First-principles data

Crystal & Symmetry & Case & Method & Remark & Result \\
\hline
ScGe & Cmcm & - & RPBE + Boltzmann transport & the same calculation in r2SCAN missed its lab check & electron-phonon resistivity at 295 K along [100] 65.6 μΩ-cm; electron-phonon resistivity at 295 K along [010] 35.3 μΩ-cm; ρph along the c axis at 295 K 11.9 μΩ-cm; direction-averaged phonon-limited resistivity at 295 K 23.5 μΩ-cm \\
zinc-blende CdS & - & substitutional Ta on the Cd site & DFT-HSE06 & - & zero-phonon line energy E_ZPL for capture of a hole by the defect with charge +2 1.08 eV; Franck-Condon shift dFC for capture of a hole by a center of charge +2 0.59 eV; average vibrational quantum for hole capture by a center of charge +2 38 meV; lower bound to the Huang-Rhys S factor for hole capture at a centre in charge state +2 15.5; classical barrier ΔEb for non-radiative hole capture in the +2 charge state 0.10 eV; peak photon energy emitted if hole capture by the +2 charge state is radiative 0.49 eV \\